First-principles data

When a neutral Ge vacancy (3-fold site) in Ge2Si3C3Sn2 (Cm) (30-atom cell) is calculated with GGA-PBEsol, the D(E) averaged from about 0.4 eV below to about 0.4 eV above E_F is 0.179 states/eV per atom.

We ran SCAN on aluminum (Fm-3m) and found that its D(E) averaged from about 0.4 eV below to about 0.4 eV above E_F is 0.393 states/eV per atom.

When the point defect Sb_Si in orthorhombic platinum silicide (12.5% Sb) is calculated with LDA, the D(E) averaged from about 0.4 eV below to about 0.4 eV above E_F is 0.287 states/eV per atom.

When the point defect In_Sn in Fe3Sn (Fm-3m) (1 in 8) is calculated with LDA, the D(E) averaged from about 0.4 eV below to about 0.4 eV above E_F is 0.942 states/eV per atom, the spin polarization near E_F is -32.64 %, the total magnetic moment per cell is 47.48 μB and the largest single-site spin moment (m_max) is 2.481 μB.

We ran TPSS on the point defect In_Al (11-fold site) in Pt2Al3 (P-3m1) (1 in 18) and found that its D(E) averaged from about 0.4 eV below to about 0.4 eV above E_F is 0.194 states/eV per atom.

We ran LDA on Ge7C (P-43m) and found that its D(E) averaged from about 0.4 eV below to about 0.4 eV above E_F is 0.114 states/eV per atom, its isotropic shear modulus μ (Hill approximation) is 53.24 GPa, its Hill-averaged Young's modulus is 133.2 GPa, its highest phonon frequency at q = 0 for the cell used in the calculation is 515.3 cm-1, its ΔE_mix vs. Fd-3m C and Fd-3m Ge is 307.9 meV atom⁻¹ and its Poisson's ratio (Voigt–Reuss–Hill average) is 0.251.

When the neutral point defect Re_Nb in NbReSi4 (C2/m) (36-atom cell) is calculated with GGA-PBE, the D(E) averaged from about 0.4 eV below to about 0.4 eV above E_F is 0.229 states/eV per atom.

When InGaTe2 (R-3m) is calculated with GGA-PBEsol, the D(E) averaged from about 0.4 eV below to about 0.4 eV above E_F is 0.418 states/eV per atom.

We ran r²SCAN on 1T-PtSe2 (P-3m1) (remark: doubtful: the average over energy may be far from the value at the Fermi level itself, and can even change the other way) and found that its D(E) averaged from about 0.4 eV below to about 0.4 eV above E_F is 0.215 states/eV per atom.

When HfZrTi2Si8 (Cm) is calculated with rev-vdW-DF2, the D(E) averaged from about 0.4 eV below to about 0.4 eV above E_F is 0.289 states/eV per atom.

When Bi substituting for Si (next to 4 Hf and 4 Si) in HfSi2 (C2/c) (1 in 20) is calculated with GGA-PBEsol, the D(E) averaged from about 0.4 eV below to about 0.4 eV above E_F is 0.300 states/eV per atom.

When HfTiSiGe (Pmmm) is calculated with GGA-PBEsol, the D(E) averaged from about 0.4 eV below to about 0.4 eV above E_F is 0.573 states/eV per atom and the formation energy referenced to the Pmmm phases of Ti2SiGe and Hf2SiGe is 11.94 meV atom⁻¹.

When FeCoAl2 (Fm-3m) is calculated with WC (remark: doubtful), the D(E) averaged from about 0.4 eV below to about 0.4 eV above E_F is 0.747 states/eV per atom.

When GdTh2Fe9 (R3m) is calculated with PBEsol+U, the D(E) averaged from about 0.4 eV below to about 0.4 eV above E_F is 1.184 states/eV per atom, the spin polarization near E_F is -33.48 % and the largest single-site spin moment (m_max) is 6.741 μB.

We ran r²SCAN on the neutral point defect Hf_Zr (next to 6 N) in Hf3Zr3CN5 (P2/m) (24-atom cell) and found that its D(E) averaged from about 0.4 eV below to about 0.4 eV above E_F is 0.276 states/eV per atom.

We ran LDA on the point defect Bi_Sn in SnPtTe4 (P2/m) (1 in 4) and found that its D(E) averaged from about 0.4 eV below to about 0.4 eV above E_F is 0.423 states/eV per atom.

When Fe substituting for Pd in LiPd2Sn (Fm-3m) (1 in 16) is calculated with GGA-PBEsol, the D(E) averaged from about 0.4 eV below to about 0.4 eV above E_F is 0.441 states/eV per atom, the spin polarization near E_F is -7.25 %, the total magnetic moment per cell is 1.889 μB and the largest single-site spin moment (m_max) is 2.200 μB.

We ran r²SCAN on the neutral point defect V_Cu in CuGaGe2O6 (R3) (40-atom cell) and found that its D(E) averaged from about 0.4 eV below to about 0.4 eV above E_F is 0.173 states/eV per atom.

We ran PW91 on the point defect Bi_Ni in nickel(II) sulfide (R-3m) (1 in 14) and found that its D(E) averaged from about 0.4 eV below to about 0.4 eV above E_F is 0.685 states/eV per atom, its total magnetic moment per cell is 0.005 μB and its largest single-site spin moment (m_max) is 0.002 μB.

We ran rev-vdW-DF2 on HfZrTiSe6 (P3m1) and found that its D(E) averaged from about 0.4 eV below to about 0.4 eV above E_F is 0.222 states/eV per atom.

When MoVS4 (P-6m2) is calculated with SCAN, the D(E) averaged from about 0.4 eV below to about 0.4 eV above E_F is 0.155 states/eV per atom, the spin polarization near E_F is -37.50 % and the largest single-site spin moment (m_max) is 0.968 μB.

When the point defect Hf_Zr (site 2 of 2) in ZrTiN2 (C2/m) (11.1% Hf) is calculated with GGA-PBEsol, the D(E) averaged from about 0.4 eV below to about 0.4 eV above E_F is 0.409 states/eV per atom.

When the point defect Se_Sb (site 2 of 6) in Ga7AsSb6 (R3m) (16.7% Se) is calculated with r²SCAN+rVV10, the D(E) averaged from about 0.4 eV below to about 0.4 eV above E_F is 0.135 states/eV per atom.

We ran LDA on Hf4Zr2AlGa (Pmm2) and found that its D(E) averaged from about 0.4 eV below to about 0.4 eV above E_F is 0.904 states/eV per atom and its formation energy referenced to the Pmm2 phases of Hf2ZrAl and Hf2ZrGa is 1.270 meV atom⁻¹.